Computed values

atomic boron adsorbed on the aluminum-terminated (110) surface of Al3Ta, 1.4 B atoms/nm², most stable site | BEEF-vdW on rescaled rev-vdW-DF2 geometries (remark: the same calculation in rev-vdW-DF2 missed its lab check on pure metals) | energy change on dissociating gaseous BH3 into one B adatom and 3/2 H2(g) (negative if energy is released) 0.76 eV
AlCl3 adsorbed on bare wurtzite ZnO(10-10), coverage 0.75 per nm², intact | HSE06-D3//r²SCAN+rVV10 (remark: not checked against measurements) | adsorption energy referenced to half a gas-phase Al2Cl6 molecule -3.18 eV
AlCl3 adsorption on GaN(0001) covered by NH2 on 0.75 and NH3 on 0.25 of the top Ga atoms, coverage 0.95 per nm², intact | RPBE-D3//r²SCAN+rVV10 (remark: not checked against measurements; the slab has an unscreened polarization field) | adsorption energy referenced to half a gas-phase Al2Cl6 molecule -1.16 eV
atomic S on the Al-terminated θ-CuAl2(001) surface, 1.4 S atoms/nm², most stable site | rev-vdW-DF2 (remark: this method missed its lab check on pure metals) | sulfur chemisorption energy (gas reference: H2S minus H2, exothermic negative) -2.27 eV